Calculated properties

With PBE, we obtain for a neutral indium interstitial in In<sub>3</sub>P<sub>2</sub>As (space group P3m1, trigonal) (supercell size: 24 atoms, reference: pure elements) (remark: doubtful) a formation energy of 2.84 eV.
With LDA, we obtain for a neutral oxygen vacancy (site 4 of 4) in Mg<sub>5</sub>ZnO<sub>6</sub> (space group Cmmm, orthorhombic) (supercell size: 24 atoms, reference: pure elements) (remark: doubtful: it includes the strain energy of another functional's geometry) a formation energy of 6.04 eV.
Calculations on a neutral niobium vacancy in WC-type niobium mononitride (space group P-6m2, hexagonal) (Nb-rich limit, 36-atom supercell) with r2SCAN yield a formation energy of 3.77 eV.
With PBEsol, we obtain for a neutral zinc vacancy (site 1 of 4) in MgZn<sub>4</sub>S<sub>4</sub>Se (space group Cm, monoclinic) (supercell size: 30 atoms, reference: pure elements) a formation energy of 3.36 eV.
Calculations on a neutral sulfur vacancy (site 1 of 8) in MoReSn<sub>2</sub>S<sub>8</sub> (space group P3m1, trigonal) (supercell size: 36 atoms, reference: pure elements) with PET-OMat-S (machine-learned potential) (remark: doubtful: it includes the strain energy of another functional's geometry) yield a formation energy of 0.67 eV.
With PBE+D3(BJ), we obtain for a neutral mercury-on-cadmium antisite (site 1 of 2) in Cd<sub>2</sub>HgZnTe<sub>4</sub> (space group I-4, tetragonal) (supercell size: 40 atoms, reference: pure elements) a formation energy of 0.56 eV.
With SevenNet-0 (machine-learned potential), we obtain for a neutral Al vacancy (11-fold site) in Pt2Al3 (space group P-3m1) (30-atom cell, Pt-rich) a formation energy of -0.02 eV.
Calculations on a neutral Ga interstitial in InGa3N4 (space group P63mc) (48-atom cell, from the pure elements) with PBEsol yield a formation energy of 6.44 eV.
With r2SCAN, we obtain for neutral boron in an interstitial position in MnS (manganese monosulfide) (space group R-3m, rhombohedral) (Mn-rich limit, 28-atom supercell) (remark: doubtful: it includes the strain energy of another functional's geometry) a formation energy of 4.80 eV.
With LDA, we obtain for a neutral phosphorus vacancy (next to 2 Ga and 2 In) in InGa<sub>4</sub>P<sub>5</sub> (space group Imm2, orthorhombic) (supercell size: 30 atoms, reference: pure elements) (remark: doubtful: it includes the strain energy of another functional's geometry) a formation energy of 2.95 eV.
Calculations on a neutral germanium-on-magnesium antisite in MgGeN<sub>2</sub> (magnesium germanium nitride) (space group P3m1, trigonal) (supercell size: 36 atoms, reference: pure elements) with PBE (remark: doubtful: it includes the strain energy of another functional's geometry) yield a formation energy of 2.39 eV.
With PBEsol, we obtain for a neutral Zn-on-S antisite in CdZnS2 (space group P-4m2) (32-atom cell, from the pure elements) a formation energy of 3.99 eV.
With PET-OMat-S (machine-learned potential), we obtain for a neutral carbon vacancy (site 2 of 3) in Si<sub>2</sub>CGe (space group Pm, monoclinic) (supercell size: 24 atoms, reference: pure elements) a formation energy of 0.35 eV.
Calculations on a neutral S vacancy (site 5 of 5) in Zn6S5Se (space group P3m1) (36-atom cell, from the pure elements) with PBE yield a formation energy of 3.56 eV.
Calculations on a neutral carbon vacancy (site 3 of 6) in SnSi<sub>5</sub>C<sub>6</sub> (space group P3m1, trigonal) (supercell size: 48 atoms, reference: pure elements) with PBEsol yield a formation energy of 3.72 eV.
With PET-OMat-S (machine-learned potential), we obtain for a neutral gallium-on-indium antisite in Ga<sub>2</sub>InP<sub>2</sub>As (space group Cm, monoclinic) (supercell size: 30 atoms, reference: pure elements) a formation energy of -0.30 eV.